Simulation summary

Crystal, Symmetry, Case, Functional, Remark, Result
Al3Cu2Ru, P4/mmm, -, DFT (LDA), -, D(E) averaged from about 0.2 eV below to about 0.2 eV above EF 0.198 states/eV per atom
SnRh8(100) surface, I4/mmm, t_film = 8.1 Å, DFT-HSE06, -, D(E) averaged from about 0.2 eV below to about 0.2 eV above EF 0.996 states/eV per atom
TiNb, I4/mmm, "(110) surface, 14.7 Å film", r²SCAN+SOC, -, D(E) averaged from about 0.2 eV below to about 0.2 eV above EF 1.522 states/eV per atom
MgSr5(10-10) surface, P-62m, t_film = 12.1 Å, DFT-PBEsol, doubtful, D(E) averaged from about 0.2 eV below to about 0.2 eV above EF 1.014 states/eV per atom
ordered Hf0.5Ti0.5Si2(100) surface, Pmma, t_film = 9.0 Å, DFT-HSE06, -, D(E) averaged from about 0.2 eV below to about 0.2 eV above EF 0.288 states/eV per atom
AlGaGe, -, "(110) slab, about 11 Å thick, orientation given in the ordered crystal's axes, with indium in place of the outermost aluminum", MS0, -, D(E) averaged from about 0.2 eV below to about 0.2 eV above EF 0.415 states/eV per atom
MgHfSb, P4/nmm, "(001) surface, 22.0 Å film", DFT (LDA), -, D(E) averaged from about 0.2 eV below to about 0.2 eV above EF 0.305 states/eV per atom
SnLaMg2Ge, -, "(100) slab, about 9 Å thick, with indium in place of the outermost magnesium", DFT-HSE06, doubtful, D(E) averaged from about 0.2 eV below to about 0.2 eV above EF 0.428 states/eV per atom
Cu5AgPt4, -, "(101) slab, approximately 8 Å in thickness, {501}-oriented in the parent tetragonal frame, cobalt in place of the outermost copper", DFT-r2SCAN, -, D(E) averaged from about 0.2 eV below to about 0.2 eV above EF 0.695 states/eV per atom; spin polarisation in the vicinity of the Fermi level -6.84 %; maximum spin magnetic moment on a single atom 2.171 Bohr magnetons
AlInLa, P-6m2, -, vdW-DF3-opt1, -, D(E) averaged from about 0.2 eV below to about 0.2 eV above EF 0.522 states/eV per atom; mean Fermi speed 4.942 10⁵ m/s
PtRh2(0001) surface, P-3m1, t_film = 19.9 Å, HSE03+SOC, -, D(E) averaged from about 0.2 eV below to about 0.2 eV above EF 1.152 states/eV per atom
NiCo4Ru(010) surface, Amm2, t_film = 6.3 Å, DFT-PBEsol, -, D(E) averaged from about 0.2 eV below to about 0.2 eV above EF 1.431 states/eV per atom; spin polarisation in the vicinity of the Fermi level -34.89 %; maximum spin magnetic moment on a single atom 1.967 Bohr magnetons
AuAsTe(010) surface, Cm, t_film = 6.0 Å, DFT (LDA), -, D(E) averaged from about 0.2 eV below to about 0.2 eV above EF 0.100 states/eV per atom
Pd2P(110) surface, Cmc2_1, t_film = 7.9 Å, rev-vdW-DF2, -, D(E) averaged from about 0.2 eV below to about 0.2 eV above EF 0.516 states/eV per atom
Cu3Pt, I4/mmm, -, DFT-PBEsol, -, D(E) averaged from about 0.2 eV below to about 0.2 eV above EF 0.340 states/eV per atom; mean Fermi speed 7.169 10⁵ m/s
1T-TaTe2, P-3m1, "freestanding sheet, number of layers: 4", LDA (VWN), -, D(E) averaged from about 0.2 eV below to about 0.2 eV above EF 0.631 states/eV per atom